DFT results

PBEsol gives HfNiSi2 (Pmm2) a d_max from Si to its first coordination shell of 3.018 Å.